First-principles data

* copper germanium selenide (Cu₂GeSe₃) (space group Cc), Cu_Ge×, 36-site supercell: r²SCAN mean outward relaxation of the nearest neighbours around the defect -0.047 Å, max. displacement of host atoms 0.104 Å
* GaIn₅Te₆, freestanding sheet: AM05 me* 0.15 m₀
* Mo₃Te₈W (space group Pmm2), V_Te× (site 2 of 4), 24-atom simulation cell, with respect to the elemental phases: r²SCAN+rVV10 formation enthalpy 3.05 eV
* HfZr2TiN4 (space group R3m), neutral Ti vacancy, 32-atom cell, from the pure elements: GGA-PBE (remark: doubtful: it includes the strain energy of another functional's geometry) formation enthalpy 2.86 eV
* BiSbTe3 (space group R3m), sheet, 2 layers: HSE computed band gap 0.70 eV
* Be2PI (space group R3m), sheet, 1 layer: HSE (remark: doubtful) ionisation energy 5.73 eV
* MoRe₃Te₈ (space group Pm): PBE+D3(BJ) electronic DOS in a window of about ±0.4 eV centered on the Fermi energy 0.466 states/eV per atom
* gallium monotelluride (GaTe), V_Ga× (site 3 of 3) in a sheet, 36-site supercell, μ_Te at the Te-rich limit: PET-OMat-S (machine-learned potential) formation enthalpy 1.50 eV